Simulation summary

r2SCAN gives ordered W₀.₅Mo₀.₅ in Ama2 (+2.4% [010] uniaxial strain) a longest center-to-vertex distance in the W coordination polyhedron of 3.146 Å and an average strain perpendicular to the loading direction of -0.802 %.
r2SCAN predicts that VWO5 in Pmn21 (-2.4% biaxial strain in the (001) plane) has a longest center-to-vertex distance in the W coordination polyhedron of 2.049 Å and a strain perpendicular to the (001) plane of 2.078 %.
PBEsol gives TiW in Cmmm a longest center-to-vertex distance in the W coordination polyhedron of 2.746 Å.
r2SCAN+D3(BJ) gives WNb₂ReS₈ in Pmm2 ((001) biaxial strain, ε = -2%) a longest center-to-vertex distance in the W coordination polyhedron of 2.406 Å and a strain perpendicular to the (001) plane of 0.595 %.
r2SCAN+D3(BJ) predicts that WReS₄ in P2₁/m (under an applied pressure of 1 GPa) has a longest center-to-vertex distance in the W coordination polyhedron of 2.753 Å and a (V − V0)/V0 of -2.226 %.
PBEsol predicts that WTiSi₂ in Pmc2₁ (-1% [001] uniaxial strain) has a longest center-to-vertex distance in the W coordination polyhedron of 2.584 Å and an average strain perpendicular to the loading direction of 0.341 %.
LDA gives TaWMo in Fmm2 ((001) biaxial strain, ε = -1.6%) a longest center-to-vertex distance in the W coordination polyhedron of 2.778 Å and a strain perpendicular to the (001) plane of 1.562 %.
LDA predicts that WGeSi in Cm (+3% uniaxial strain along [010]) has a longest center-to-vertex distance in the W coordination polyhedron of 2.712 Å and an average strain perpendicular to the loading direction of -0.415 %.
PBE+D3(BJ) predicts that ordered W₀.₇₅Mo₀.₂₅Se₂ in Imm2 ((010) biaxial strain, ε = -2%) has a longest center-to-vertex distance in the W coordination polyhedron of 2.525 Å and a strain perpendicular to the (010) plane of 0.807 %.
PBE predicts that NbWO₄ in Cmmm (+0.75% [001] uniaxial strain) has a longest center-to-vertex distance in the W coordination polyhedron of 2.056 Å and an average strain perpendicular to the loading direction of -0.192 %.
PBEsol predicts that ordered W₀.₇₅Mo₀.₂₅O₃ in Pmm2 ((001) biaxial strain, ε = +1.6%) has a longest center-to-vertex distance in the W coordination polyhedron of 1.918 Å and a strain perpendicular to the (001) plane of -1.320 %.
PBEsol predicts that W₅GeSi₂ in Ima2 ((100) biaxial strain, ε = -1.2%) has a longest center-to-vertex distance in the W coordination polyhedron of 3.232 Å and a strain perpendicular to the (100) plane of 1.161 %.
PBEsol predicts that TaW in Cmmm (-1.5% [100] uniaxial strain) has a longest center-to-vertex distance in the W coordination polyhedron of 2.783 Å and an average strain perpendicular to the loading direction of 0.504 %.
PBE gives W₂Co₂CuAl₃ in Pmmm a longest center-to-vertex distance in the W coordination polyhedron of 2.751 Å.
PBE+D3(BJ) predicts that ordered W₀.₅Mo₀.₅Se₂ in Pmma ((100) biaxial strain, ε = +2%) has a longest center-to-vertex distance in the W coordination polyhedron of 2.545 Å and a strain perpendicular to the (100) plane of -0.766 %.
rev-vdW-DF2 gives SnWSe₄ in P2/m (under an applied pressure of 1 GPa) a longest center-to-vertex distance in the W coordination polyhedron of 2.572 Å and a (V − V0)/V0 of -2.613 %.
PBE+D3(BJ) gives W₂Mo₂S₃Se₅ in Pm ((001) biaxial strain, ε = -1.2%) a longest center-to-vertex distance in the W coordination polyhedron of 2.531 Å and a strain perpendicular to the (001) plane of 0.441 %.